delta-titanium dihydride by DFT (PBEsol) (remark: without LO-TO splitting) → ω_max(Γ) 1311 1/cm
marcasite-type iron diselenide (Pnnm), +1.2% isotropic strain within the (100) plane by DFT (PBEsol) (remark: without LO-TO splitting) → ω_max(Γ) 318 1/cm
La1 Zn1 (Pm-3m) by PET-OMAD-S (machine-learned potential) (remark: without LO-TO splitting) → ω_max(Γ) 120 1/cm
chalcopyrite lithium indium telluride (I-42d) by DFT (PBEsol) (remark: without LO-TO splitting) → ω_max(Γ) 329 1/cm
Al1 As1 B2 P2 (I-4m2) by PET-OMAD-S (machine-learned potential) (remark: without LO-TO splitting) → ω_max(Γ) 687 1/cm
B2 TaMo by EAM (force field) (remark: without LO-TO splitting) → ω_max(Γ) 174 1/cm
Al2 Cu1 Ti1 (P4/mmm) by MACE-MPA-0 (machine-learned potential) (remark: without LO-TO splitting) → ω_max(Γ) 339 1/cm
AlB2-type ZrB2 (P6/mmm) by DFT-LDA (remark: without LO-TO splitting) → ω_max(Γ) 798 1/cm